We ran DFT-r2SCAN on HgIn4SeTe2 (P2/m) (remark: without LO-TO splitting) and found that its top optical phonon is 120 cm-1.
When the Li-Rh-Ga compound LiRh2Ga (Fm-3m) (keeping the LiRh2Al lattice) is calculated with DFT-HSE06 (remark: without LO-TO splitting), the top optical phonon is 457 cm-1.
We ran rVV10 on Ge3Te4 (R-3m) (remark: without LO-TO splitting) and found that its top optical phonon is 181 cm-1.
We ran DFT-PBEsol on the Pd-Cd-Cu compound Pd2CdCu3 (P4/mmm) (remark: without LO-TO splitting) and found that its top optical phonon is 217 cm-1.
When niobium palladium carbide (Nb2PdC) (R-3m) is calculated with DFT-PBEsol (remark: without LO-TO splitting), the top optical phonon is 670 cm-1.
When strontium hafnium copper arsenide (SrHfCuAs2) (I-4m2) is calculated with DFT-PBEsol (remark: without LO-TO splitting), the top optical phonon is 231 cm-1.
We ran SevenNet-0 (machine-learned potential) on AlCu (P6/mmm) (-2.4% uniaxial strain along [1-100]) (remark: without LO-TO splitting) and found that its top optical phonon is 348 cm-1.
We ran MACE-MPA-0 (machine-learned potential) on the V-Fe-Pd compound VFe4Pd (F-43m) (keeping the NbFe4Pd lattice) (remark: without LO-TO splitting) and found that its top optical phonon is 263 cm-1.